rev-vdW-DF2 gives Ti_6/ML-MoTe2 (ML = monolayer) (lowest-energy structure found, unreacted with the surface) (remark: the same calculation in r2SCAN+rVV10 missed its lab check; rests on an intact structure that is metastable against reacting with the surface) a ΔE of fission into supported clusters of size 4 and 2 of 3.47 eV. r2SCAN+rVV10 predicts that rhodium cluster (n = 6) on a bare alpha-phase MoO3(010) substrate (lowest-energy structure found, unreacted with the surface) (remark: this method missed its lab check; includes a change of depth between the clusters) has a ΔE of fission into supported clusters of size 4 and 2 of 0.34 eV. rev-vdW-DF2 predicts that a 6-atom Ti cluster adsorbed on Si(111) whose top Si atoms each carry one CH3 (lowest-energy structure found, unreacted with the surface) (remark: the same calculation in r2SCAN+rVV10 missed its lab check; may include a change of the surface itself; includes a change of depth between the clusters; rests on an intact structure that is metastable against reacting with the surface) has a ΔE of fission into supported clusters of size 4 and 2 of 3.79 eV.